* AlBN<sub>2</sub> [P3m1, no. 156], +2% isotropic strain within the (0001) plane: GGA-PBEsol strain normal to the (0001) plane -0.736 %
* PbSiSe<sub>3</sub> [R3m, no. 160], +0.8% isotropic strain within the (0001) plane: rev-vdW-DF2 strain normal to the (0001) plane -2.152 %
* NaSn2As2 [R-3m], -1.5% biaxial strain in the (0001) plane: r²SCAN strain normal to the (0001) plane 0.818 %
* ordered Sc<sub>0.8</sub>In<sub>0.2</sub>N [R-3m, no. 166], +2% isotropic strain within the (0001) plane: r²SCAN strain normal to the (0001) plane -0.893 %
* In<sub>3</sub>P<sub>2</sub>As [P3m1, no. 156], -2% isotropic strain within the (0001) plane: DFT-LDA strain normal to the (0001) plane 1.181 %
* WC-type TaN, -4.5% isotropic strain within the (0001) plane: GGA-PBEsol strain normal to the (0001) plane 1.944 %
* wurtzite InN [P63mc], +0.5% biaxial strain in the (0001) plane: GGA-PBE strain normal to the (0001) plane -0.373 %
* ordered LiTa<sub>0.5</sub>Nb<sub>0.5</sub>O<sub>3</sub> [R-3, no. 148], +3.6% isotropic strain within the (0001) plane: GGA-PBE strain normal to the (0001) plane -2.351 %
* TiTaAlC [P-3m1, no. 164], +1.5% isotropic strain within the (0001) plane: GGA-PBEsol strain normal to the (0001) plane -0.892 %
* Si<sub>2</sub>CGe [R3m, no. 160], -0.8% isotropic strain within the (0001) plane: GGA-PBE strain normal to the (0001) plane 0.653 %
* Cr<sub>3</sub>FeSi<sub>4</sub> [R3, no. 146], +2.4% isotropic strain within the (0001) plane: GGA-PBE strain normal to the (0001) plane -1.572 %
* Mg<sub>2</sub>Ag<sub>3</sub>In<sub>3</sub> [P-6m2, no. 187], -2.4% isotropic strain within the (0001) plane: GGA-PBE strain normal to the (0001) plane 2.875 %